DFT results

When SrPd2P2 [P4/mmm] is calculated with PET-OMat-S (machine-learned potential) (remark: without LO-TO splitting), the highest Γ-point phonon frequency is 313 cm-1.
When tetragonal NbMo2Pt [P4_2/mmc] is calculated with GGA-PBEsol (remark: without LO-TO splitting), the highest Γ-point phonon frequency is 323 cm-1.
We ran HSE on orthorhombic NbGa [Cmcm] (remark: without LO-TO splitting) and found that its highest Γ-point phonon frequency is 305 cm-1.
When BaMgSe2 [Cmcm] is calculated with PET-OMat-S (machine-learned potential) (remark: without LO-TO splitting), the highest Γ-point phonon frequency is 304 cm-1.